Cu1 Li1 Mg3 Se4 (P-43m), no spin
functional: r2SCAN meta-GGA
formation enthalpy: -1.21 eV/atom

CaZrSe3 (Cmcm)
functional: r2SCAN+rVV10
atomic volume: 24.4 A^3/atom

Cs1 Ge2 Te3 Tl1 (P213)
functional: r2SCAN+rVV10
magnetic moment per atom: 0.00 Bohr magnetons per atom

Mo1 N5 Ti3 (C2/m)
functional: r2SCAN meta-GGA
atomic volume: 10.2 A^3/atom

MoGe2 (Pnma)
functional: r2SCAN meta-GGA
formation enthalpy: -0.14 eV/atom

Pt3CTe (P-1)
functional: r2SCAN+rVV10
D_calc: 14.10 g/cm^3
signed distance to the hull of all other phases (positive above): 114 meV/atom
energy of cohesion: 5.75 eV/atom
N(EF): 0.55 per eV per atom

Ca2 N2 S3 Zr2 (C2/m)
functional: r2SCAN meta-GGA
magnetic moment per atom: 0.00 Bohr magnetons per atom

Mg1 S4 Sb2 (Pbam), (210) slab
functional: r2SCAN+rVV10
surface energy γ: 0.24 J m-2